Simulation summary

## ZrS [P4/nmm], (100) surface, 8.9 Å film
r2SCAN meta-GGA results
density of states within about 0.2 eV of the Fermi level: 0.617 states/eV per atom

## HfZrGe2 [Pmc21]
TM results
density of states within about 0.2 eV of the Fermi level: 0.210 states/eV per atom

## (010) BaCu<sub>2</sub>Ga<sub>5</sub> surface [No. 71], 14.2 Å thick
DFT (PBEsol) results
density of states within about 0.2 eV of the Fermi level: 0.300 states/eV per atom

## (100) SrInP surface [No. 129], 10.7 Å thick
r2SCAN meta-GGA results
density of states within about 0.2 eV of the Fermi level: 0.348 states/eV per atom

## (110) PdNiCu<sub>4</sub> surface [No. 123], 9.4 Å thick
BEEF-vdW results
remark: doubtful
density of states within about 0.2 eV of the Fermi level: 0.461 states/eV per atom

## Ta<sub>2</sub>Nb [No. 164]
SCAN results
density of states within about 0.2 eV of the Fermi level: 1.247 states/eV per atom
mean Fermi velocity: 4.003 10⁵ m/s

## AgSn2Bi [Cmcm], (001) surface, 12.8 Å film
r2SCAN meta-GGA results
remark: doubtful
density of states within about 0.2 eV of the Fermi level: 0.425 states/eV per atom

## SrCaAg2 [P4/mmm], (110) surface, 10.6 Å film
HSE06 hybrid DFT results
density of states within about 0.2 eV of the Fermi level: 0.566 states/eV per atom

## In2Se [P63/mmc], (0001) surface, 16.9 Å film
r²SCAN+SOC results
density of states within about 0.2 eV of the Fermi level: 0.290 states/eV per atom

## (100) In<sub>2</sub>Te surface [No. 63], 4.3 Å thick
DFT-LDA results
remark: doubtful
density of states within about 0.2 eV of the Fermi level: 0.331 states/eV per atom

## Au2Cu8Ge [C2/m], (100) surface, 12.6 Å film
MS-B86bl results
density of states within about 0.2 eV of the Fermi level: 0.350 states/eV per atom

## Nb<sub>3</sub>W<sub>2</sub>Mo [No. 99]
HSE06 hybrid DFT results
density of states within about 0.2 eV of the Fermi level: 0.564 states/eV per atom